At the r²SCAN level, monoclinic ScGaHfO$_5$ (No. 10) shows a mean atomic volume of 12.7 A^3/atom.